Simulation summary

r²SCAN on HSE06 geometries predicts that interstitial Pt in zinc-blende GaAs in F-43m (charge +1, spin 1/2, about C1 symmetry, nucleus: As with 4 Ga at 2.45 to 2.46 Å, 3.77 Å from the atom with the most spin) (remark: rough, as it's sensitive to the k-mesh) has a quadrupole coupling eQVzz/h of ⁷⁵As of 8.42 MHz.